DFT results

According to r2SCAN meta-GGA, orthorhombic BaRh2Ge2 in No. 70 has a CIELAB lightness L* of 69, a redness (a*) of 3, a CIELAB b* of 1 and a CIE 1976 a,b chroma of 3. According to r2SCAN meta-GGA, tetragonal HfNb2Zn in No. 123 has a CIELAB lightness L* of 80, a redness (a*) of 2, a CIELAB b* of 1 and a CIE 1976 a,b chroma of 2. At the r2SCAN meta-GGA level, tetragonal Ta4W3Cr in No. 123 shows a CIELAB lightness L* of 76, a redness (a*) of 3, a CIELAB b* of -1 and a CIE 1976 a,b chroma of 3. According to r2SCAN meta-GGA, tetragonal V3Co4Ga in No. 123 has a CIELAB lightness L* of 81, a redness (a*) of 1, a CIELAB b* of 1 and a CIE 1976 a,b chroma of 1.